We ran rev-vdW-DF2 on H atom transfer from adsorbed CH3CHCH2 to the Al-terminated Ni2Al3(10-11) surface, leaving CH3CHCH* (remark: this method missed its lab check) and found that its Ea from the adsorbed reactant is 1.28 eV and its apparent activation energy relative to the gas-phase reactant is -0.29 eV.